First-principles data

Within a dielectric-dependent hybrid+SOC, the LaScO3/KTaO3 heterojunction, coherently strained to (001)-oriented LaScO3 is found to have a valence band offset (first layer relative to the second layer) of -0.0615 eV, a calculated band gap of the first layer of 6.17 eV and a calculated band gap of the second layer of 3.65 eV.
the β-Al0.25In0.5Ga1.25O3/β-In0.25Ga1.75O3 heterojunction, coherently strained to (010)-oriented β-Ga2O3 was studied in a dielectric-dependent hybrid+SOC (remark: this method failed a lab check: barrier for holes), where its valence band offset (first layer relative to the second layer) equals 0.170 eV.
the AlN/Al0.125Ga0.875N heterojunction, coherently strained to (10−10)-oriented Al0.5Ga0.5N was studied in HSE06+SOC (remark: this method failed a lab check: barrier for holes), where its valence band offset (first layer relative to the second layer) equals -0.795 eV.
the MgTe/InSb heterojunction, coherently strained to (110)-oriented MgTe was studied in HSE06+SOC, where its valence band offset (first layer relative to the second layer) equals -1.63 eV, its calculated band gap of the first layer equals 3.01 eV and its calculated band gap of the second layer equals 0.115 eV.
the β-AlIn0.25Ga0.75O3/β-Al0.75Ga1.25O3 heterojunction, coherently strained to (001)-oriented β-Ga2O3 was studied in a dielectric-dependent hybrid+SOC (remark: this method failed a lab check: barrier for holes), where its valence band offset (first layer relative to the second layer) equals -0.0961 eV.
Within HSE06+SOC, the Al0.125Ga0.875N/GaN heterojunction, coherently strained to (0001)-oriented GaN (remark: this method failed a lab check: barrier for holes) is found to have a valence band offset (first layer relative to the second layer) of -0.116 eV.
KTaO3/PbZrO3 on NdScO3(001) was studied in a dielectric-dependent hybrid+SOC, where its valence band offset (first layer relative to the second layer) equals -0.948 eV, its calculated band gap of the first layer equals 3.72 eV and its calculated band gap of the second layer equals 3.32 eV.
Within a dielectric-dependent hybrid+SOC, the β-AlIn0.25Ga0.75O3/β-Al0.25In0.5Ga1.25O3 heterojunction, coherently strained to (010)-oriented β-Al0.5In0.5GaO3 (remark: this method failed a lab check: barrier for holes) is found to have a valence band offset (first layer relative to the second layer) of -0.167 eV.